Crystal; Space group; Theory; Result
Ba3B2S6; C2/c, no. 15; r²SCAN+rVV10; "electron effective mass along a direction 10° from [101] 0.68 mₑ; m_e* along b 1.2 mₑ; electron effective mass along a direction 12° from [10−1] 1.3 mₑ"
VSbO4; P21/c, no. 14; DFT (r2SCAN); "electron effective mass along the c axis 3.0 mₑ; m_e* along b 7.1 mₑ"
VSb(PO4)2; P21/m, no. 11; r²SCAN+U; "m_e* along b 2.0 mₑ; conduction-band effective mass along a 10 mₑ"
Rb2ZnBiH; P21/m, no. 11; r²SCAN+rVV10; "m_e* along b 0.081 mₑ; electron mass in a direction 5° away from the perpendicular to the b–c plane 0.79 mₑ; effective electron mass at 5° to the c direction 2.2 mₑ"